CaTi3O5 (space group Cmcm)
functional: r2SCAN
calculated density: 4.57 g/cm3
signed distance to the hull of all other phases (positive above): 91 meV/atom
E_coh: 6.44 eV/atom
density of states at the Fermi level: 0.13 per eV per atom

BiInO3 (space group Pna21)
functional: r2SCAN+rVV10
ΔH_f: -1.61 eV/atom

tetragonal Li2EuGeSe4 (space group I-42m)
functional: r2SCAN
largest local moment: 6.90 μ_B
spontaneous magnetization: 0.00 T
energy change from FM to the most stable non-FM ordering: -2 meV per magnetic atom

cubic GdIn3 (space group Pm-3m)
functional: r2SCAN
calculated E_g: 0.00 eV

Cs3HSe2O8 (space group C2/m)
functional: r2SCAN+rVV10
magnetization M: 0.00 μB/atom

monoclinic MoRhGeAs (space group P21/m)
functional: r2SCAN
atomic volume: 15.8 Å^3/atom

Li2TaNbO6 (space group R3)
functional: PBE
atomic volume: 11.5 Å^3/atom

Cs7PdP2 (space group Cmcm)
functional: r2SCAN
atomic volume: 72.5 Å^3/atom

orthorhombic KCoO2 (space group Pca21)
functional: r2SCAN+U
largest local moment: 2.67 μ_B
spontaneous magnetization: 0.00 T
energy change from FM to the most stable non-FM ordering: -131.4 meV per magnetic atom

beta-ReCl4
functional: r2SCAN+rVV10
atomic volume: 23.7 Å^3/atom

CoFe(AsO4)2 (space group P-4)
functional: r2SCAN+U
calculated density: 3.17 g/cm3

orthorhombic VMo2C2 (space group Pca21)
functional: a learned potential, on a structure that the potential relaxed and DFT didn't
V_MLIP (MLIP-relaxed geometry, not DFT-relaxed): 11.02 Å^3/atom
E_f (MLIP energy and geometry, not DFT-relaxed): -0.246 eV/atom
ML-potential decomposition energy (negative if stable, structure relaxed by the potential and not by DFT): 59 meV/atom

GdAg2 (space group I4/mmm)
functional: r2SCAN+rVV10
shear modulus: 30 GPa
E: 82 GPa

CaNH (space group Pnma)
functional: r2SCAN
ΔH_f: -0.93 eV/atom

monoclinic Ac2CoMnO6 (space group C2/m)
functional: r2SCAN+U
largest local moment: 2.79 μ_B
spontaneous magnetization: 0.57 T

tetragonal KTi2OTe2 (space group P4/mmm)
functional: r2SCAN
ΔH_f: -1.68 eV/atom